Computed values

When O migration by the vacancy mechanism in orthorhombic-I HfO2 [Pbca] (charge: -2, path: the easiest) is calculated with HSE06 on a learned potential's paths, the migration energy barrier is 0.54 eV.

When vacancy-assisted diffusion of substitutional sulfur on oxygen sites in Ga<sub>2</sub>O<sub>3</sub> (gallium oxide) [C2/m] (β-phase, doubly positive) is calculated with HSE06, the [0 1 0] migration barrier is 2.10 eV and the energy at the top of the highest solute-atom jump is 1.29 eV.

When vacancy-assisted diffusion of substitutional nitrogen on oxygen sites in GeO<sub>2</sub> (germanium dioxide) (α-quartz, singly positive) is calculated with HSE06 (remark: r2SCAN's barrier changed by -0.34 eV from the smaller supercell to the larger, so it may not be converged in the cell's size; In r2SCAN a form with the empty site further from the guest, or the host further rearranged, lies up to 1.4 eV below the lowest compact form; The r2SCAN search in 243 sites also met a path whose top is at only about 2.0 eV; this method missed its lab check), the migration energy for three-dimensional diffusion is 2.96 eV.

We ran HSE06 on Sn migration by the interstitial mechanism in ZnO [P63mc] (wurtzite, charge +4) (remark: r2SCAN's barrier changed by +0.32 eV from the smaller supercell to the larger, so it may not be converged in the cell's size; In r2SCAN another form that isn't compact lies up to 0.3 eV below the one that the barrier counts from) and found that its migration energy in the (0 0 1) plane is 1.74 eV.

When vacancy-assisted diffusion of substitutional germanium on gallium sites in GaAs (gallium arsenide) (doubly negative) is calculated with r²SCAN (remark: this method missed its lab check), the migration energy for three-dimensional diffusion is 2.24 eV.

We ran HSE06 on vacancy-assisted diffusion of substitutional germanium on indium sites in InP (indium phosphide) (doubly negative) and found that its migration barrier in all three dimensions is 2.74 eV and its energy at the top of the highest solute-atom jump is 2.78 eV.

When Li migration by the interstitial mechanism in Cu2O [Pn-3m] (cuprite, charge +1) is calculated with r²SCAN, the migration barrier in all three dimensions is 0.10 eV.

When tantalum hopping between interstitial positions in In<sub>2</sub>O<sub>3</sub> (indium oxide) [Ia-3] (bixbyite, net charge +5) is calculated with HSE06 (remark: In r2SCAN a form with the displaced host atom further from the guest, or the host further rearranged, lies up to 1.2 eV below the lowest compact form), the migration barrier in all three dimensions is 1.57 eV.

When cadmium vacancy hopping in CdTe (cadmium telluride) (ion charge: 2, path: the easiest) is calculated with r²SCAN+rVV10 on a learned potential's paths, the migration energy barrier is 0.97 eV.

We ran r²SCAN on a learned potential's paths on copper vacancy hopping in famatinite Cu<sub>3</sub>SbS<sub>4</sub> (path: the easiest) and found that its migration energy barrier is 0.93 eV.

When aluminum hopping between interstitial positions in ZnSe (zinc selenide) (triply positive) is calculated with r²SCAN (remark: In r2SCAN a form with the displaced host atom further from the guest, or the host further rearranged, lies up to 0.2 eV below the lowest compact form), the migration barrier in all three dimensions is 1.51 eV.

When vanadium hopping between interstitial positions in Ge (germanium) (singly positive, unpaired electrons: 4) is calculated with HSE06, the migration energy for three-dimensional diffusion is 0.67 eV.

When Fe migration by the interstitial mechanism in InGaZnO4 (ordered crystalline, charge +3, unpaired electrons: 5) is calculated with RPA+ on HSE06's orbitals (remark: this method missed its lab check), the [0 1 0] migration barrier is 1.14 eV.

We ran r²SCAN on magnesium hopping between interstitial positions in ZrO<sub>2</sub> (zirconia) (monoclinic, doubly positive) (remark: this method missed its lab check) and found that its migration energy for three-dimensional diffusion is 2.53 eV.

We ran RPA+ on HSE06's orbitals on zinc hopping between interstitial positions in MgO (magnesium oxide) (net charge 0) (remark: this method missed its lab check) and found that its migration energy for three-dimensional diffusion is 0.87 eV.

We ran RPA+ on r²SCAN's orbitals on vacancy-assisted diffusion of substitutional tin on yttrium sites in YOF (yttrium oxyfluoride) (rhombohedral, doubly negative) (remark: this method missed its lab check) and found that its diffusion barrier in the (0 0 1) plane is 3.34 eV.

When iron hopping between interstitial positions in WS<sub>2</sub> (tungsten disulfide) (bulk 2H, net charge 0, unpaired electrons: 2) is calculated with HSE06 (remark: this method missed its lab check), the diffusion barrier in the (0 0 1) plane is 0.50 eV.

We ran r²SCAN on Zn migration by the vacancy mechanism in TiSi2 [Fddd] (C54, on Ti's site, paired with a vacancy of Ti) and found that its [1 0 -1] migration barrier is 3.77 eV, its energy at the top of the highest solute-atom jump is 2.74 eV and its upper-bound estimate of the three-dimensional migration energy barrier is 4.07 eV.

When N migration by the interstitial mechanism in HfZrO4 (ordered ferroelectric, charge +3) is calculated with r²SCAN (remark: this method missed its lab check), the [1 -1 0] migration barrier is 0.94 eV.

We ran RPA+ on HSE06's orbitals on aluminum hopping between interstitial positions in ZnTe (zinc telluride) (triply positive) (remark: In r2SCAN a form with the displaced host atom further from the guest, or the host further rearranged, lies up to 0.5 eV below the lowest compact form; this method missed its lab check) and found that its migration energy for three-dimensional diffusion is 1.03 eV.

When W migration by the interstitial mechanism in YF3 (orthorhombic, charge +2, unpaired electrons: 2) is calculated with r²SCAN (remark: this method missed its lab check), the [0 1 0] migration barrier is 1.79 eV.

We ran r²SCAN on bromine hopping between interstitial positions in GaInAs<sub>2</sub> (ordered zinc-blende, singly positive) (remark: not checked against measurements) and found that its diffusion barrier in the (0 0 1) plane is 1.22 eV.

When F migration by the interstitial mechanism in TiO2 (rutile, charge -1) is calculated with CCSD(T) embedded in RPA+ (remark: In r2SCAN a form with the displaced host atom further from the guest, or the host further rearranged, lies up to 0.2 eV below the lowest compact form; this method missed its lab check), the [0 0 1] migration barrier is 0.23 eV.

We ran HSE06 on oxygen vacancy hopping in Sc<sub>2</sub>O<sub>3</sub> (scandium oxide) (bixbyite, doubly positive) (remark: not checked against measurements) and found that its migration barrier for the shortest hop (2.73 Å) is 0.91 eV.

We ran r²SCAN on Pt migration by the interstitial mechanism in MoS2 [P63/mmc] (bulk 2H, charge 0) (remark: r2SCAN's barrier changed by -0.10 eV from the smaller supercell to the larger, so it may not be converged in the cell's size) and found that its migration energy in the (0 0 1) plane is 1.10 eV.

We ran HSE06 on a learned potential's paths on calcium hopping between interstitial positions in CNAS (NbAl<sub>3</sub>Ca<sub>3</sub>Si<sub>2</sub>O<sub>14</sub>) (ion charge: 2, path: the easiest) and found that its migration energy barrier is 0.40 eV.

We ran r²SCAN on Co migration by the interstitial mechanism in GaN (wurtzite, charge +1, unpaired electrons: 2) (remark: this method missed its lab check) and found that its diffusion barrier in the (0 0 1) plane is 1.07 eV.

When Al migration by the vacancy mechanism in TiMo2AlC2 [P63/mmc] (path: the easiest) is calculated with r²SCAN on a learned potential's paths, the migration energy barrier is 0.62 eV.

We ran RPA+ on r²SCAN's orbitals on calcium hopping between interstitial positions in C (carbon) (diamond-cubic, doubly positive, unpaired electrons: 2) (remark: In r2SCAN a form with the displaced host atom further from the guest, or the host further rearranged, lies up to 0.6 eV below the lowest compact form; If the spin changes on the way, to 0 unpaired electrons, the barrier in r2SCAN could be as low as 2.29 eV, or lower if opposite spins part; If the spin changes on the way, to 0 unpaired electrons, the barrier in HSE06 could be as low as 2.50 eV, or lower if opposite spins part; r2SCAN's own value at that k-point differs by 0.38 eV from that with the cell's usual sampling, so the defect's levels disperse or its state differs) and found that its migration energy for three-dimensional diffusion is 2.76 eV.

When barium vacancy hopping in Ti<sub>6</sub>Ba<sub>2</sub>O<sub>13</sub> [C2/m] (ion charge: 2, path: the easiest) is calculated with r²SCAN+U on a learned potential's paths, the migration energy barrier is 3.34 eV.

When vacancy-assisted diffusion of substitutional indium on zinc sites in ZnS (zinc sulfide) [F-43m] (zinc-blende, singly negative) is calculated with HSE06, the migration barrier in all three dimensions is 1.42 eV and the energy at the top of the highest solute-atom jump is 0.97 eV.

When Li migration by the interstitial mechanism in BeO (wurtzite, charge +1) is calculated with HSE06 (remark: this method missed its lab check), the diffusion barrier in the (0 0 1) plane is 1.32 eV.